Simulation summary

Boltzmann equation in r2SCAN, with Mg's mass set to 65.4 predicts that Mg2SeS [P-4m2, no. 115] (temperature: 300, grain: 20, mass of: Mg, mass: 65.4) has a mean phonon thermal conductivity κ_ph for 20 nm grains at room temperature from the Boltzmann transport equation with r2SCAN force constants and an altered mass for one atomic species of 3.98 W m-1 K-1.